formula, space group, case, functional, remark, result
Co4 Fe6 Ni1 Pt1, "Amm2, No. 38", "iridium replacing cobalt (next to 5 Co, 8 Fe and 1 Ni), on 1 of 12 sublattice sites", DFT-PBEsol, doubtful, total spin moment per cell 70.53 μ_B
Al4 As3 P1, "P-4m2, No. 115", "germanium replacing phosphorus, on 1 of 4 sublattice sites", DFT-HSE06, doubtful, total spin moment per cell 1 μ_B
beta-PbO2, P42/mnm, "Sc substituting for Pb, 1 in 8", GAM, doubtful, total spin moment per cell 0.001 μ_B; highest spin magnetic moment among all atomic sites 0.000 μ_B
Be5Zn5S8Te2, Cm, "Au substituting for Zn (site 3 of 5), 1 in 10", DFT-HSE06, doubtful, total spin moment per cell 0.000 μ_B; highest spin magnetic moment among all atomic sites 0.197 μ_B
Ba6 Ni5 O15, "R32, No. 155", "selenium replacing nickel (site 2 of 3), on 1 of 5 sublattice sites", DFT-PBEsol, -, total spin moment per cell 4 μ_B; highest spin magnetic moment among all atomic sites 1.448 μ_B
pilsenite (Bi4Te3), R-3m, "Ti substituting for Bi (3-fold site), 1 in 16", DFT-r2SCAN, "doubtful: the moment doesn't fit the electron count, so bands are partly filled on this k-mesh", total spin moment per cell 0.887 μ_B; highest spin magnetic moment among all atomic sites 0.897 μ_B
B2 Mg2 Ni1 Rh5, "P4/mbm, No. 127", "neutral nickel monovacancy, 40 atoms/cell", TASK, doubtful, total spin moment per cell 4.563 μ_B
reidite (ZrSiO4), "I4_1/a, No. 88", "cobalt replacing silicon, on 1 of 4 sublattice sites", MS-PBEl, -, total spin moment per cell 3 μ_B; highest spin magnetic moment among all atomic sites 2.185 μ_B
H2 O13 Ti6, "C2/m, No. 12", "neutral titanium monovacancy (site 3 of 3), 42 atoms/cell", MS1, -, total spin moment per cell 2 μ_B; highest spin magnetic moment among all atomic sites 0.623 μ_B
Cs1 Mg2 Na1 Sb2, "P4mm, No. 99", "tin replacing antimony (site 2 of 2), on 1 of 8 sublattice sites", optB86b-vdW, doubtful, total spin moment per cell 0.308 μ_B; highest spin magnetic moment among all atomic sites 0.092 μ_B
As1 Na1 S2, "Cc, No. 9", "phosphorus replacing sulfur (4-fold site), on 1 of 16 sublattice sites", MGGAC, -, total spin moment per cell 1.018 μ_B; highest spin magnetic moment among all atomic sites 0.292 μ_B
Mg2Si, Fm-3m, "Se substituting for Si, 1 in 16", DD-r²SCANH, doubtful, total spin moment per cell 0.000 μ_B
Hf1 Pt4 Sb4 Ti2, "I-42m, No. 121", "niobium replacing titanium, on 1 of 8 sublattice sites", BEEF-vdW, doubtful, total spin moment per cell 0.497 μ_B; highest spin magnetic moment among all atomic sites 0.181 μ_B
weberite-type MgAg2GaF7, -, "oxygen replacing fluorine (next to 1 Ga), on 1 of 28 sublattice sites", DFT-PBEsol, -, total spin moment per cell 1 μ_B; highest spin magnetic moment among all atomic sites 0.279 μ_B
Cs2 F5 Mn1, "P4/mmm, No. 123", "cobalt replacing manganese, on 1 of 4 sublattice sites", MS1, "not the ground state; doubtful: the moment doesn't fit the electron count, so bands are partly filled on this k-mesh", total spin moment per cell 14.39 μ_B; highest spin magnetic moment among all atomic sites 3.546 μ_B
C1 K1 N1 O1, "R3m, No. 160", "silicon replacing nitrogen, on 1 of 16 sublattice sites", DFT-PBEsol, -, total spin moment per cell 1 μ_B; highest spin magnetic moment among all atomic sites 0.096 μ_B
Al2 As5 In4 P1, "P3m1, No. 156", "neutral arsenic monovacancy (site 2 of 5), 36 atoms/cell", DFT-r2SCAN, doubtful, total spin moment per cell 1 μ_B
Cu3Au-type Pd3Sn, -, "nickel replacing palladium, on 1 of 24 sublattice sites", r²SCAN+rVV10, -, total spin moment per cell 0.074 μ_B; highest spin magnetic moment among all atomic sites 0.091 μ_B
Bi1 In1 Mn2 O6, "R3, No. 146", "iron replacing manganese (site 1 of 2), on 1 of 8 sublattice sites", r²SCAN+rVV10, -, total spin moment per cell 33 μ_B; highest spin magnetic moment among all atomic sites 3.994 μ_B
Al2 Ga1 N5 Sc2, "R3m, No. 160", "neutral scandium monovacancy (site 2 of 2), 40 atoms/cell", r²SCAN+D3(BJ), "doubtful: the moment doesn't fit the electron count, so bands are partly filled on this k-mesh", total spin moment per cell 2.218 μ_B; highest spin magnetic moment among all atomic sites 0.327 μ_B
Li2ZnGeS4, Pc, "Bi substituting for Ge, 1 in 4", r²SCAN+D3(BJ)-ATM, -, total spin moment per cell 1 μ_B; highest spin magnetic moment among all atomic sites 0.174 μ_B
Ga2 Hf1 Mg1 O6, "R3, No. 146", "lithium replacing magnesium, on 1 of 4 sublattice sites", DFT-r2SCAN, -, total spin moment per cell 1 μ_B; highest spin magnetic moment among all atomic sites 0.136 μ_B
Al1 Mn1 S4 Y1, "Imma, No. 74", "germanium replacing aluminum, on 1 of 4 sublattice sites", DFT (LDA), not the ground state, total spin moment per cell 18.97 μ_B; highest spin magnetic moment among all atomic sites 4.116 μ_B
W2Mo3S2Se8, -, "V substituting for Mo (site 3 of 3) in a sheet, 1 in 6", DFT-HSE06, doubtful, total spin moment per cell 1 μ_B